Compound  Space group  Case  Theory  Remark  Result
aqueous GeH₂(SiH₃)-SiH₃ + HF₂⁻ reaction (Ge–Si cleavage, SiGe cluster model)  -  2 further explicit waters, etchant at 1 mol/L, direct path with no adduct  ωB97M-V/SMD//B3LYP-D4  this method missed its lab check; the change with temperature is unreliable; ωB97M-V's barriers for Ge and SiGe are far above those from measured etch rates  activation free energy at 80 °C (largest rise from the reactants or any earlier minimum) 163.5 kJ mol⁻¹; log10 of the pseudo-first-order Eyring rate constant per bond in s⁻¹ at 80 °C and 1 mol/L etchant -11.3
amorphous In-Ga-Zn-O (In:Ga:Zn = 5:1:6)  -  O atom (bonded to 1 In and 3 Zn; 2.73 Å from the defect) at two interstitial H from a split H2 (charge 0; as one H on metal and a hydroxyl; the metals nearest to either H are Zn at 1.7 Å, Zn at 1.8 Å, In at 2.7 Å, Zn at 2.7 Å and Zn at 2.7 Å)  HSE06 on r²SCAN geometries  such values missed their lab check; a learned potential made the glass  ¹⁷O quadrupolar coupling constant C_Q -2.68 MHz
Ge (Fd-3m) with Be on 1.56% of the Ge sites (6.8×10²⁰ cm⁻³)  -  periodic array of neutral dopants, at the undoped r2SCAN lattice, site symmetry -43m  r2SCAN meta-GGA  not checked against measurements  mean nearest-neighbour distance of beryllium 2.265 Å; off-site displacement of the beryllium atom 0.00 Å; mean nearest-neighbour distance at the substitution site in the pristine host 2.458 Å
interstitial Sr in amorphous Ta₂O₅  -  charge +2, mean over cells  r²SCAN+rVV10 on r²SCAN geometries  not checked against measurements; a learned potential made the glass; a lower path may be missing  diffusion barrier for 10 Å of travel starting at the global-minimum site 3.02 eV
ordered Hf₀.₅Zr₀.₅O₂  Pc  complex formed by hafnium-site scandium and hafnium-site lanthanum, polar orthorhombic phase, Hf and Zr in alternate (001) planes, charge -1, spin 1/2, about C1 symmetry, nucleus: Hf with 7 O at 2.05 to 2.20 Å, 3.12 Å from the atom with the most spin  HSE06 hybrid DFT  this charge is never the stable one; the isotropic part lacks core polarization  isotropic hyperfine coupling constant of ¹⁷⁷Hf -8.16 MHz; ¹⁷⁷Hf anisotropic hyperfine parameter b (A∥ = a + 2b) -0.26 MHz
HCOOH* dissociation to HCOO* + H* on C₂H₅/Ru(0001) with 4.9 C₂H₅ species/nm²  -  1.02 nm² cell  RPBE//rev-vdW-DF2  not checked against measurements; the layer has a lower arrangement that the search missed; the search may have missed a lower arrangement of the layer  reaction energy at infinite separation of the adsorbed species -1.08 eV
amorphous oxide of In and Ga in the atomic ratio 3:1  -  O atom (bonded to 3 In and 1 Ga; 3.34 Å from the defect) at an O vacancy with one H 2.6 Å away (charge -1; as H on metal; the missing O was bonded to 3 In; the metals nearest to the vacant site are In at 1.6 Å, In at 2.2 Å, In at 2.5 Å, In at 2.8 Å and Ga at 3.0 Å)  r2SCAN meta-GGA  not checked against measurements; a learned potential made the glass; it may ionize in a larger cell; metals trap two of the electrons, and in HSE06 such forms are almost never as stable as charge +1; without the cell's charged background, about 0.2 eV higher per unit of positive charge; with the core hole its sign may differ  initial-state ΔBE(O 1s) vs. the O mean in the defect-free film -0.06 eV; change in the atom's initial-state O 1s binding energy on introducing the defect -0.08 eV
interstitial Na in amorphous HfAl₂O₅  -  charge +1, mean over cells  DD-PBE0 on r²SCAN geometries  not checked against measurements; a learned potential made the glass; a lower path may be missing  diffusion barrier for 10 Å of travel starting at the global-minimum site 2.32 eV
splitting of Ni(PF₃)₂* into Ni(PF₃)* and PF₃* on the Ni₂Al₃(101̄1) surface with aluminum as the outermost layer  -  -  rev-vdW-DF2  this method missed its lab check  transition-state energy relative to the adsorbed reactant 1.09 eV
interstitial Al in amorphous GeSe  -  charge +3, Fermi level at mid-gap, mean over cells' lowest sites  PBEsol on r²SCAN geometries  not checked against measurements; a learned potential made the glass  dissolution energy relative to bulk Al -0.19 eV; insertion energy relative to an isolated Al atom -4.00 eV
perovskite SrTiO3 with 1 Ba for Sr and 1 Zr for Ti in 8 formula units  -  one quasi-random cell, stress-free, space group R3, pseudocubic axes a ≤ b ≤ c  DFT (PBEsol)  the same calculation in PBEsol on the r2SCAN+rVV10 structure missed its lab check  high-frequency dielectric constant along a 5.78; bb component of the electronic dielectric tensor 5.78; optical permittivity ε∞ along c 5.78
α-cristobalite SiO₂(101) with a single-silanol density of 4.9 nm⁻²  -  band of the O-H stretch of weakly hydrogen-bonded OH bonded to Si (the lower in wavenumber of 2 such; one mode per cell) at the reacting site before the step Sn-O-H* + HfCl4 → Sn-O-HfCl3* + HCl (earlier: SnCl4 binds at O-H and loses Cl as HCl, then H2O replaces the grafted group's Cl with OH, releasing HCl (three times)), 1.6 nm² cell  DFT (PBEsol)  such values missed their lab check in r2SCAN+rVV10  harmonic vibrational wavenumber ν̃ 3470 cm^-1
wurtzite GaN  P63mc  Ge on Ga's site next to interstitial N, charge +1, spin 1/2, about C1 symmetry, nucleus: Ga with 4 N at 1.90 to 1.93 Å, 1.9 Å from the atom with the most spin  PBEsol on HSE06 geometries  the isotropic part lacks core polarization  ⁶⁹Ga isotropic hyperfine coupling 36.7 MHz; Ga-69 dipolar hyperfine constant A_dip (A∥ = A_iso + 2A_dip) 11.2 MHz
interstitial F at the NiAl(110)/N-terminated wurtzite AlN(0001̄) coincidence interface  -  one solute atom per 0.93 nm², matched at 8:11 surface cells, rotated by 12.4°, AlN strained by 3.7% and -2.7%  DFT (PBEsol)  not checked against measurements; an idealized interface, with no sites tried inside the AlN  segregation energy of the most favorable segregation site, with respect to an interstitial site in bulk NiAl (negative for binding) -3.69 eV
single Ag adatom at an A step (with a square microfacet) of Rh(111)  -  -  transition-state theory on PBEsol  the same calculation in r2SCAN+rVV10 missed its lab check on barriers  terrace hopping rate per path at 25 °C 3.9e+10 s⁻¹
O vacancy with 2 N in place of 2 O beside it near the interface of Al2O3 on Si(001)  -  0.2 Å into the amorphous Al2O3 from interface 1, the upper (001) face of Si against Al2O3  HSE06 hybrid DFT  one site in one model; its rebonding leaves an atom further out short of a bond; this method missed its lab check  ε(+2/+1) − E_VBM, Si 0.08 eV
aqueous etching of the Si–O linkage of the cluster Si(OH)₃-OB(OH)₂, modelling borosilicate glass, by HF in combination with H₃PO₄  -  3 further explicit waters, etchant at 1 mol/L, its parts already together, associative path  r²SCAN-D4/SMD//B3LYP-D4  this method missed its lab check; the change with temperature is unreliable  decadic logarithm of the Eyring–Polanyi rate per bond in s⁻¹ at 80 °C with the pre-formed etchant complex at 1 mol dm⁻³ 3.2; decadic logarithm of the Eyring–Polanyi rate per bond in s⁻¹ at 160 °C with the pre-formed etchant complex at 1 mol dm⁻³ 3.0
monoclinic Ga₂O₃  -  complex formed by oxygen-site nitrogen and gallium-site calcium, charge +3, spin 1/2, on the O site with 3 Ga at a mean 1.91 Å and the Ga site with 6 O at a mean 2.00 Å, about C1 symmetry, nucleus: O with 1 N at 1.33 Å and 1 Ga at 2.02 Å, 1.33 Å from the atom with the most spin  HSE06 hybrid DFT  -  isotropic ¹⁷O HFCC -16.9 MHz; ¹⁷O anisotropic HFCC A_aniso (A∥ = A_iso + 2A_aniso) -29.4 MHz; ¹⁷O nuclear quadrupole coupling e²Qq/h -11.5 MHz; quadrupolar asymmetry parameter ηQ 0.62; atomic spin population (Voronoi partitioning) 0.156 electrons; integrated s spin density inside the atomic PAW sphere 0.003 electrons
bare SnO₂ rutile (110)  -  etch step CF4(g) → CF3 (on 1 O) + F (on 1 Sn) (CF4 breaking its C-F bond), 1.29 nm² cell  HSE06-D3(BJ)//r²SCAN+rVV10  not checked against measurements; sensitive to the slab's thickness  activation energy from the adsorbed state 2.11 eV; energy of the transition state with respect to the infinitely separated reactants 1.78 eV; Ea,rev 3.67 eV; overall barrier height (largest energy of any state relative to any preceding state) 2.11 eV
tin interfacial diffusion at the coincidence-lattice interface of Cu(111) against Ru(0001)  -  matched at 13:12 surface cells, rotated by 16.1°, Ru strained by -2.7% and -2.7%  DFT (PBEsol)  the same calculation in r2SCAN missed its lab check; an idealized interface  segregation energy referenced to the solute's lowest-energy site in bulk Cu (negative values favor segregation) -0.43 eV
gas-phase protolysis Cu(P(CH3)3)(acac) + HCl → Cu(P(CH3)3)Cl + Hacac  -  Hacac: acetylacetone (enol), acac: acetylacetonate  r²SCAN-D4//ωB97X-D3(BJ)  the same calculation in ωB97M-V missed its lab check on transition metals' reaction enthalpies  heat of reaction ΔH at 298 K -41.2 kJ mol⁻¹
amorphous In-Ga-Zn oxide (In:Ga:Zn = 3:1:2)  -  Zn atom (bonded to 4 O; 3.90 Å from the defect) at interstitial H (charge +1; as a hydroxyl; nearest metals In at 2.4 Å, In at 2.4 Å, Ga at 2.4 Å, Zn at 2.6 Å and Zn at 3.2 Å)  HSE06 on r²SCAN geometries  such values missed their lab check; a learned potential made the glass  ⁶⁷Zn C_Q 19.5 MHz
MFM capacitor at V = 0 (film: Pca21 Hf₀.₅Zr₀.₅O₂ (001), both electrodes: Cu (111))  -  8 cation planes thick, ordered alloy, fcc Cu strained to fit the film, abrupt single-domain model, polarization counted from cubic fluorite, polarized from bottom to top, with one O moved from the film's outermost layer into the electrode at the top interface, one per 79 Å², neutral cell  PBEsol on r²SCAN+rVV10 geometries  the same calculation in r2SCAN+rVV10 missed its lab check  O transfer energy from the film into the electrode 3.70 eV
reconstructed amorphous InGaZnO₄ with OH, then OH replaced by Cl at 5.2 per nm²  -  recoil ejection of GaCl from the surface, kick along the outward normal to the group GaCl as a whole with ligands that it shared with its neighbours, which has 3 Ga-O and 1 Cl-In bonds to the surface and whose Ga lies 3.27 Å below the highest atom, 1.16 nm² cell at 0 K, one trajectory after a recoil of 15.49 eV  r²SCAN molecular dynamics  a learned potential made the glass  normal component of the GaCl kinetic energy after 10.3 fs 13.81 eV; normal component of the GaCl kinetic energy after 20.8 fs 10.81 eV; normal component of the GaCl kinetic energy after 32.8 fs 7.83 eV; normal component of the GaCl kinetic energy after 46.3 fs 6.39 eV; normal component of the GaCl kinetic energy after 61.3 fs 5.28 eV; normal component of the GaCl kinetic energy after 79.3 fs 4.18 eV